Simulation summary

(11-20)-oriented NiCu2Al surface (P3m1, trigonal), 5.3 Å thick film; EAM (force field); surface energy per unit area: 1.6 J/m²
(10-10)-oriented NiAs-type SnCu surface, 10.9 Å thick film; DFT (PBE); surface energy per unit area: 0.7 J/m²
(100)-oriented YRh2Ge2 surface (I4/mmm, tetragonal), 8.2 Å thick film; r2SCAN meta-GGA; surface energy per unit area: 1.7 J/m²
(001)-oriented ZnSn2O5 surface (Cmcm, orthorhombic), 10.3 Å thick film; rigid-ion Morse (force field); surface energy per unit area: 2.0 J/m²
(101)-oriented cadmium indium selenide surface (I-42m, tetragonal), 15.9 Å thick film; DFT (PBEsol) (remark: doubtful: it includes the strain energy of another functional's geometry); surface energy per unit area: 0.5 J/m²
FeCoNi (I4mm), (100) surface, 4.9 Å film; EAM (force field); surface energy per unit area: 2.0 J/m²
(010)-oriented MgCd2ZnS4 surface (Cm, monoclinic), 4.0 Å thick film; DFT (PBEsol); surface energy per unit area: 0.4 J/m²
Pt2Sn3 (P63/mmc), (0001) surface, 19.5 Å film; PET-OMat-S (machine-learned potential); surface energy per unit area: 0.7 J/m²
(100)-oriented TaAsP surface (C2/m, monoclinic), 4.0 Å thick film; PET-OMat-S (machine-learned potential); surface energy per unit area: 0.9 J/m²
LaSbTe (P4/nmm), (100) surface, 10.9 Å film; optB88-vdW (remark: doubtful: it includes the strain energy of another functional's geometry); surface energy per unit area: 1.0 J/m²
(11-20)-oriented CaSrF4 surface (R-3m, rhombohedral), 5.9 Å thick film; DFT (PBEsol); surface energy per unit area: 0.6 J/m²
MnS (Fm-3m), (110) surface, 10.1 Å film; DFT-LDA; surface energy per unit area: 1.0 J/m²
Li2AgSb (Cmcm), (100) surface, 4.0 Å film; SCAN (remark: doubtful: it includes the strain energy of another functional's geometry); surface energy per unit area: 0.5 J/m²
(100)-oriented SrBiO2I surface (Cmcm, orthorhombic), 8.8 Å thick film; r²SCAN+D3(BJ) (remark: doubtful: it includes the strain energy of another functional's geometry); surface energy per unit area: 1.1 J/m²
(110)-oriented Heusler MnRh2Sn surface, 4.4 Å thick film; DFT-LDA (remark: doubtful: it includes the strain energy of another functional's geometry); surface energy per unit area: 1.8 J/m²
(100)-oriented rutile iridium oxide surface, 9.1 Å thick film; MACE-MPA-0 (machine-learned potential); surface energy per unit area: 1.7 J/m²